Simulation summary

crystal, symmetry, case, method, computed electronic band gap [eV]
orthorhombic MoNiB2, Pnma, -, hybrid DFT (HSE06), 0.0
Mn3Fe3Ni4, P4/mmm, "(110) surface, 5.2 Å film", DFT (r2SCAN), 0.0
NbCo, Pnma, "(010) surface, 7.9 Å film", mBEEF, 0.0
tetragonal Ta3W4Mo(110) slab, P4/mmm, 11.3 Å film, r2SCAN+SOC, 0.0
hexagonal TaNb3C2N2(11-20) slab, P-6m2, 6.0 Å film, r2SCAN+SOC, 0.0
tetragonal MgZn2Se3(100) slab, I-4m2, 10.1 Å film, hybrid DFT (HSE06), 3.0
KGeF3, -, "(100) film, about 14 Å thick (on the ordered crystal's own axes), with Rb for the outermost K", HISS, 4.9
Ti2TaFe, P4/mmm, "(110) surface, 8.4 Å film", r2SCAN+rVV10, 0.0